Ba₃BeN₂S (P4/mmm, tetragonal) by DFT-PBEsol → formation energy -1.01 eV atom⁻¹